Simulation summary

| formula | system | theory | remark | 0/-1 trap level above the valence band edge of 4H-SiC [eV] | 0/-2 trap level above the valence band edge of 4H-SiC [eV] |
|---|---|---|---|---|---|
| S-decorated regular C-C bond near the interface of SiO₂ on polar 4H-SiC faces, model 4 | 1.1 Å into the 4H-SiC from interface 1, the Si face, (0001), of 4H-SiC against SiO2 | HSE06 | one site in one model; one charge is only metastable; the defect moves or rebonds away from this site; this method missed its lab check | 4.29 | 3.92 |